First-principles data

skutterudite rhodium triarsenide by r2SCAN meta-GGA -> ⟨V_Bader⟩(Rh) 17.1 Å^3, ⟨V_Bader⟩(As) 19.7 Å^3
monoclinic Rh2 Sr5 in C2/c by r2SCAN meta-GGA -> ⟨V_Bader⟩(Sr) 26.8 Å^3, ⟨V_Bader⟩(Rh) 52.8 Å^3
monoclinic Pt1 Te6 V2 in C2/m by r²SCAN+rVV10 -> ⟨V_Bader⟩(Pt) 20.7 Å^3, ⟨V_Bader⟩(V) 11.5 Å^3, ⟨V_Bader⟩(Te) 31.8 Å^3
monoclinic As1 Cl6 Cu2 in C2/c by r²SCAN+U+rVV10 -> ⟨V_Bader⟩(Cu) 13.9 Å^3, ⟨V_Bader⟩(As) 15.7 Å^3, ⟨V_Bader⟩(Cl) 28.3 Å^3
monoclinic O7 Ta2 Th1 in C2/m by r2SCAN meta-GGA -> ⟨V_Bader⟩(Th) 16.9 Å^3, ⟨V_Bader⟩(Ta) 9.0 Å^3, ⟨V_Bader⟩(O) 12.9 Å^3
tetragonal Al3 Mg1 Pt4 Y2 in P4̄m2 by r2SCAN meta-GGA -> ⟨V_Bader⟩(Y) 15.6 Å^3, ⟨V_Bader⟩(Mg) 5.6 Å^3, ⟨V_Bader⟩(Pt) 31.4 Å^3, ⟨V_Bader⟩(Al) 7.7 Å^3
triclinic Ga1 Mg3 Zn1 in P1 by r2SCAN meta-GGA -> ⟨V_Bader⟩(Mg) 8.2 Å^3, ⟨V_Bader⟩(Zn) 34.4 Å^3, ⟨V_Bader⟩(Ga) 37.8 Å^3
KLiInI3 in P21/m by r²SCAN+rVV10 -> ⟨V_Bader⟩(K) 22.8 Å^3, ⟨V_Bader⟩(Li) 4.1 Å^3, ⟨V_Bader⟩(In) 34.3 Å^3, ⟨V_Bader⟩(I) 54.7 Å^3